Compound & Symmetry & System & Method & Result \\
\hline
CoFeNiPt & No. 160 & - & PBEsol & formation energy 0.0 eV per atom \\
Ba3SiO5 & I4/mcm & Cr substituting for Si, 1 in 4 & vdW-DF-cx & net spin moment of the cell 2 μB; largest spin moment on one atom 1.618 μB \\
CsI₃K₂ & No. 164 & - & PBEsol & volume 47 Å³ per atom \\
InN₂Y₃ & No. 194 & - & PBEsol & lattice constant a 3.468 Å; lattice constant c 21.27 Å \\